DFT results

Compound & Symmetry & System & Method & Remark & Result \\
\hline
ScNiCu & Cmcm & - & r2SCAN & - & mean density of states in a window of roughly ±0.2 eV centred on E$_F$ 0.663 states/eV per atom \\
tetragonal ordered Hf$_{0.6}$Ti$_{0.4}$N (001) surface & I4/mmm & film thickness 11.0 Å & PET-OMAD-S (machine-learned potential) & - & specific surface energy 1.2 J/m2 \\
tetragonal AuCuCs$_2$I$_6$ (100) surface & I4/mmm & film thickness 8.1 Å & HSE06 & - & VBM depth below vacuum 6.6 eV \\
SrRuPF & P4/nmm & (101) surface, 14.5 Å film & SG4 & - & calculated band gap E$_g$ 0.0 eV \\
monoclinic SnLi$_2$GeS$_4$ & Cm & Sb substituting for Ge, 1-in-4 replacement & r2SCAN & - & total magnetic moment per cell 1 μ_B; highest spin magnetic moment among all atomic sites 0.226 μ_B \\
VTaCSe2 & - & Br substituting for Se (next to 3 Ta) in a sheet, 25% Br & SCAN & doubtful & work function 4.2 eV \\
NbVNi & Amm2 & Ta substituting for V (site 1 of 3), 1 in 12 & r2SCAN & - & mean density of states in a window of roughly ±0.4 eV centred on E$_F$ 1.077 states/eV per atom \\
monoclinic Al$_2$Ga$_3$As$_4$Sb (010) surface & Cm & film thickness 8.2 Å & r2SCAN & - & CBM depth below vacuum 4.0 eV \\
Pd5CuGa6 & Cmmm & - & r2SCAN+D3(BJ) & - & heat of formation -0.5 eV atom⁻¹ \\
monoclinic HgK$_2$SeTe & P2$_1$/m & - & HSE06 & - & separation of the closest pair of atoms 2.515 angstrom \\
tetragonal Pd$_6$Y$_2$B & P4/mmm & neutral Y vacancy, 36-atom supercell, elemental reference states & HSE06 & doubtful: it includes the strain energy of another functional's geometry & defect formation enthalpy ΔH$_f$ 3.3 eV \\
LaCuO3 & R-3c & As substituting for Cu, 12.5% As & r2SCAN & - & mean density of states in a window of roughly ±0.4 eV centred on E$_F$ 0.260 states/eV per atom \\